Calculated properties

Compound & System & Theory & Remark & Combined contribution of all hafnium atoms to the net spin magnetisation [electrons] & Combined contribution of all magnesium atoms to the net spin magnetisation [electrons] & Combined contribution of all oxygen atoms to the net spin magnetisation [electrons] \\
\hline
monoclinic HfO$_2$ & Mg–vacancy defect pair (MgHf–VO), q = +1, S = 1/2, 3-fold coordinated O site with a mean Hf–O distance of 2.08 Å, approximate C1 symmetry & DD-PBE0 on HSE06 geometries & this charge is never the stable one & -0.02 & 0.00 & 1.02 \\